Task: estimate the r2SCAN result for an isolated sheet of WMoSe4 (-0.8% biaxial strain in its plane).
Answer: conduction band minimum below the vacuum level 3.77 eV

Q: What does WC give for a sheet of BiSbTe3 (+0.75% biaxial strain in its plane)?
A: The conduction band minimum below the vacuum level is 4.30 eV.

Task: estimate the HSE06@PBE result for an isolated sheet of PbSe.
Answer: conduction band minimum below the vacuum level 3.10 eV

Q: What does HSE06@PBE give for an isolated sheet of Sn3GeSe4 (remark: doubtful)?
A: The conduction band minimum below the vacuum level is 3.35 eV.

Task: estimate the r2SCAN result for an isolated sheet of ZrBr2.
Answer: conduction band minimum below the vacuum level 3.82 eV

Task: estimate the PBEsol result for an isolated sheet of MoSSe.
Answer: conduction band minimum below the vacuum level 3.99 eV

Q: What does r2SCAN give for an isolated sheet of WSTe (remark: doubtful)?
A: The conduction band minimum below the vacuum level is 3.14 eV.

Q: What does HSE06 give for an isolated sheet of WSeS (remark: doubtful)?
A: The conduction band minimum below the vacuum level is 3.50 eV.

Task: estimate the PBEsol result for a sheet of Sn2SO (-2% biaxial strain in its plane) (remark: doubtful).
Answer: conduction band minimum below the vacuum level 3.69 eV

Q: What does r2SCAN give for an isolated sheet of In4Se3S (remark: doubtful)?
A: The conduction band minimum below the vacuum level is 4.27 eV.

Q: What does r2SCAN give for an isolated sheet of AlGa5Se6 (+0.75% biaxial strain in its plane) (remark: doubtful)?
A: The conduction band minimum below the vacuum level is 3.77 eV.

Q: What does r2SCAN give for an isolated sheet of MoW3Se8 (+3% biaxial strain in its plane)?
A: The conduction band minimum below the vacuum level is 4.25 eV.

Q: What does r2SCAN give for an isolated sheet of V2S3Se (remark: doubtful)?
A: The conduction band minimum below the vacuum level is 5.45 eV.

Task: estimate the LDA result for a sheet of GaBCO (remark: doubtful).
Answer: conduction band minimum below the vacuum level 5.20 eV

Q: What does PBE give for an isolated sheet of Bi2SSeTe (remark: doubtful)?
A: The conduction band minimum below the vacuum level is 5.08 eV.

Q: What does LDA give for an isolated sheet of WMoS4?
A: The conduction band minimum below the vacuum level is 4.19 eV.

Task: estimate the SCAN result for a sheet of Sb2S3 (+1% biaxial strain in its plane).
Answer: conduction band minimum below the vacuum level 5.27 eV

Q: What does HSE06 give for an isolated sheet of GeSc2Te4?
A: The conduction band minimum below the vacuum level is 4.16 eV.

Q: What does HSE06@PBE give for an isolated sheet of GaS?
A: The conduction band minimum below the vacuum level is 3.44 eV.

Task: estimate the HSE06@PBE result for an isolated sheet of Ga4SeS3 (+1.6% uniaxial strain in its plane, at right angles to a shortest lattice vector) (remark: doubtful).
Answer: conduction band minimum below the vacuum level 3.62 eV

Task: estimate the PBE result for an isolated sheet of In3GaTe4 (+1.5% biaxial strain in its plane).
Answer: conduction band minimum below the vacuum level 4.30 eV

Q: What does r2SCAN give for an isolated sheet of GeSnS2Se2?
A: The conduction band minimum below the vacuum level is 5.62 eV.

Q: What does PBEsol give for an isolated sheet of SnSe?
A: The conduction band minimum below the vacuum level is 3.48 eV.

Q: What does r2SCAN give for an isolated sheet of BiSbSe3?
A: The conduction band minimum below the vacuum level is 4.87 eV.

Q: What does HSE06 give for a sheet of Cd2SbI (remark: doubtful)?
A: The conduction band minimum below the vacuum level is 3.68 eV.

Task: estimate the PBEsol result for an isolated sheet of Al2SeS (+6% biaxial strain in its plane).
Answer: conduction band minimum below the vacuum level 4.19 eV

Task: estimate the PBE result for an isolated sheet of PbI2.
Answer: conduction band minimum below the vacuum level 3.84 eV

Q: What does r2SCAN+rVV10 give for an isolated sheet of MoTe2?
A: The conduction band minimum below the vacuum level is 3.91 eV.

Q: What does LDA give for a sheet of ZrPtSe2Te2 (remark: doubtful)?
A: The conduction band minimum below the vacuum level is 4.80 eV.

Q: What does r2SCAN give for an isolated sheet of InSe?
A: The conduction band minimum below the vacuum level is 4.27 eV.

Task: estimate the optB86b-vdW result for a sheet of SnS (on the lattice of SnSe).
Answer: conduction band minimum below the vacuum level 3.51 eV

Task: estimate the rSCAN result for an isolated sheet of SnCdS2 (on the lattice of SnCdSe2) (remark: doubtful).
Answer: conduction band minimum below the vacuum level 4.29 eV